reaction Cu(hfac)2* + H* → Cu(hfac)* + Hhfac* on Al/Cu-terminated θ-CuAl2(101), Hhfac: hexafluoroacetylacetone (enol), hfac: hexafluoroacetylacetonate / optB88-vdW//rev-vdW-DF2 (remark: the same calculation in rev-vdW-DF2 missed its lab check; a bond is so stretched that an adsorbate may be little more than its pieces; the barrier may be far too high, as the path may not begin at the reactant's lowest pose; only an estimate, as no saddle converged) / reaction barrier referenced to the separately adsorbed reactants: 1.42 eV
reaction Ir(EtCp)(chd)* → Ir(chd)* + (EtCp)* on Ir(211) precovered with 7.7 O per nm², 1.82 nm² cell, chd: 1,3-cyclohexadiene / rev-vdW-DF2 (remark: the barrier may be too high, as the path starts above the reactants' lowest state) / length of the breaking Ir-C bond in the transition state: 2.69 Å / rigid-slab imaginary frequency at the first-order saddle point, given as a positive number: 267 cm-1 / net Bader charge on the adsorbate in the activated complex: 0.29 e / ZPE correction to the forward barrier: -0.01 eV
amorphous oxide of In and Ga in the atomic ratio 1:2, Ga atom (bonded to 4 O at 1.81 to 1.91 Å) (the lower in coupling of 2 such), quenched structure 4, no defects / r2SCAN (remark: such values missed their lab check; a learned potential made the glass) / C_Q(⁷¹Ga): -18.0 MHz / asymmetry parameter of the nuclear quadrupole interaction: 0.59
reaction H2* → 2 H* on Ru/Si-terminated CsCl-type RuSi(110) precovered with 8.2 Cl per nm², surface cell area 0.97 nm² / r²SCAN+rVV10//rev-vdW-DF2 (remark: the same calculation in rev-vdW-DF2 missed its lab check on clean surfaces' barriers; the layer has a lower arrangement that the search missed; the surface itself rearranges; the search may have missed a lower arrangement of the layer) / saddle-point energy with respect to the gaseous reactant: 0.52 eV / transition-state energy relative to that on the clean surface, both referenced to the gas phase: 0.91 eV